- LaYBi₂ (R3̄m, No. 166), point defect Ge_Bi, 1 in 14: DFT-LDA electronic DOS in a window of about ±0.4 eV centered on the Fermi energy 0.303 states/eV per atom
- BaNiF6 (R-3m): HSE computed E_g (direct) 4.210 eV
- 2H-WTe2 (P63/mmc), As substituting for Te, 1 in 16: r²SCAN+rVV10 lattice parameter a 3.542 Å, c-axis length 13.99 Å, average of the 3 shortest interatomic distances from the doping site 2.524 Å, relative change in volume per atom -1.953 %
- 3R-MoS2 (R3m), Bi substituting for Mo, 1 in 12: DFT-LDA computed largest energy gap near the Fermi level 0.319 eV, computed ε(lowest unoccupied) − ε(highest occupied) 0.000 eV
- InGa₄As₂Sb₃ (Cm, No. 8), point defect Se_Sb (next to 4 Ga), 1 in 9: r²SCAN+D4 (remark: doubtful) substitutional energy -0.01 eV
- ZrTa₅Mo₆(001) slab (Immm, No. 71), 6.8 Å film: HSE03 computed E_gap 0.00 eV
- NiAu₂In(100) slab (I4/mmm, No. 139), 4.0 Å film: r²SCAN electronic DOS in a window of about ±0.2 eV centered on the Fermi energy 0.569 states/eV per atom
- MgScGa (Pnma), (001) surface, 4.1 Å film: r²SCAN average nearest-neighbour interatomic distance 2.742 Å, geometric slab thickness excluding atomic radii 3.528 Å, minimum atomic pair distance r_min 2.698 Å
- CaLaAgTe₃(010) slab (P2₁/m, No. 11), 6.5 Å film: GGA-PBEsol CBM depth below vacuum 3.85 eV
- MnTe₂S₆ (C2/m, No. 12), two-dimensional crystal, 1 layer: rVV10 CBM depth below vacuum 5.58 eV
- ordered Zr₁.₇₅Ti₀.₂₅Si (Amm2, No. 38): r²SCAN electronic DOS in a window of about ±0.4 eV centered on the Fermi energy 0.526 states/eV per atom, mixing energy relative to Zr₂Si and Ti₂Si in the I4/mcm structure 20.53 meV atom⁻¹
- Au₃Sb₂(010) slab (Ibam, No. 72), 11.3 Å film: HSE electron work function 4.89 eV
- BaCdOS (P6₃mc, No. 186): HLE16 m_e* 0.40 m0
- ZnP2 (Pna21), (100) surface, 13.8 Å film: r²SCAN ionisation energy 5.18 eV
- Mn₃Ga₂Al₂, thin film exposing the (100) face, about 8 Å thick (on the ordered crystal's own axes), with Sn for the outermost Al: HSE electronic DOS in a window of about ±0.2 eV centered on the Fermi energy 0.341 states/eV per atom, spin polarization near E_F -16.33 %, highest spin magnetic moment among all atomic sites 3.727 Bohr magnetons
- CuGePS (R3m), (11-20) surface, 7.5 Å film: SOGGA CBM depth below vacuum 4.64 eV